Calculated properties

H incorporated interstitially just under the mixed Co–Si termination of CoSi2(110), H adlayer at 9.9 at./nm² (8 at./cell), most weakly held atom buried at its energetically preferred site 2.15–4.3 Å down, rest of the layer still on the surface
functional: rev-vdW-DF2
remark: this method missed its lab check on pure metals; reference state: metastable, as a structure with another adatom moved lies lower
relative energy vs. surface H: 1.24 eV

subsurface interstitial H under the ferromagnetic Co(0001) surface, the most weakly bound atom of an adsorbed layer of 14.7 H atoms/nm² (7 per cell), with the others left on the surface, most stable site up to 2.15 Å deep
functional: RPBE on rescaled rev-vdW-DF2 geometries
remark: the same calculation in rev-vdW-DF2 missed its lab check on pure metals
relative energy vs. surface H: 0.53 eV

subsurface interstitial H under the Cu(100) surface, the most weakly bound atom of an adsorbed layer of 10.2 H atoms/nm² (6 per cell), with the others left on the surface, most stable site 2.15 to 4.3 Å deep
functional: RPBE on rescaled rev-vdW-DF2 geometries
remark: the same calculation in rev-vdW-DF2 missed its lab check on pure metals; metastable, as a structure with another adatom moved lies lower; reference state: metastable, as a structure with another adatom moved lies lower
relative energy vs. surface H: 0.48 eV

subsurface hydrogen occupying an interstitial position in Al-terminated Al3Ti(110), H adlayer at 10.0 at./nm² (7 at./cell), most weakly held atom buried at its energetically preferred site 2.15–5 Å down, rest of the layer still on the surface
functional: r2SCAN+rVV10 on rescaled rev-vdW-DF2 geometries
remark: the same calculation in rev-vdW-DF2 missed its lab check on pure metals
relative energy vs. surface H: 0.33 eV